According to RPBE//rev-vdW-DF2, WO(OH)* dissociation into WO* and OH* on W(110) has a barrier height from the adsorbed reactant to the transition state of 1.10 eV.
At the HSE06 on r2SCAN geometries level, an O atom (bonded to 2 Ga and 1 Zn at 1.83 to 1.99 Å) (the lower in coupling of 2 such) in low-density a-InGaZnO$_{4}$ (ρ = 4.75 g/cm³) (no defects, quench #4) (remark: such values missed their lab check; a learned potential made the glass; the sign means little, as η is near 1) shows a ¹⁷O quadrupole coupling C_Q (eQV_zz/h) of -4.29 MHz.